Calculations on GdYB8 (space group Cmmm) with r2SCAN yield a bulk modulus K of 182 GPa.
With PBE, we obtain for Lu$_{2}$BiO$_{4}$I (space group Cmcm, orthorhombic) a volume per atom of 17.0 Å³ per atom.
With r2SCAN, we obtain for vanadium antimonate (VSbO$_{4}$) (space group P-42$_{1}$m, tetragonal) a calculated VBM–CBM gap of 0.55 eV.
Calculations on Rb2SrMgBi2 (space group Pmc21) with HSE06 yield a calculated VBM–CBM gap of 0.54 eV.
Calculations on chalcopyrite MgSiP2 (space group I-42d) with r2SCAN+rVV10 yield a calculated density of 2.29 g/cm3, an energy relative to competing phases of -78 meV/atom and a cohesive energy (E$_{coh}$) of 3.95 eV atom⁻¹. In experiments on it, the density is 2.296 g/cm³ (chalcopyrite, X-ray).
Calculations on MgCu$_{3}$H (space group Pm-3m, cubic) with r2SCAN yield a calculated density of 6.57 g/cm3, an energy relative to competing phases of 201 meV/atom, a cohesive energy (E$_{coh}$) of 3.06 eV atom⁻¹ and a density of states at the Fermi level of 0.22 per eV per atom.
With r2SCAN, we obtain for LuB$_{3}$C$_{3}$ (space group R-3c, rhombohedral) a total magnetic moment per atom of 0.00 Bohr magnetons per atom.
With r2SCAN+rVV10, we obtain for La$_{2}$PdSe$_{4}$ (space group I-42d, tetragonal) a calculated density of 6.48 g/cm3, an energy relative to competing phases of 247 meV/atom, a cohesive energy (E$_{coh}$) of 4.93 eV atom⁻¹ and a density of states at the Fermi level of 0.24 per eV per atom.
Calculations on Rb$_{2}$NbVBr$_{6}$ (space group P-3m1, trigonal) with r2SCAN+U+rVV10 yield a largest atomic magnetic moment of 2.47 Bohr magnetons, a magnetization of 0.00 T and an E(lowest non-FM order) − E(FM) of -268 meV per magnetic atom.
Calculations on Hf$_{3}$Ge$_{2}$B$_{4}$ (space group P-6m2, hexagonal) (without spin polarization) with PBE yield a volume per atom of 13.1 Å³ per atom.
With r2SCAN, we obtain for Cs$_{2}$PbTa$_{2}$O$_{7}$ (space group Imm2, orthorhombic) a total magnetic moment per atom of 0.00 Bohr magnetons per atom.
Calculations on BaTaO$_{2}$(OH)$_{3}$ (space group P1, triclinic) with r2SCAN+rVV10 yield a shear modulus of 45 GPa and an elastic modulus (E) of 113 GPa.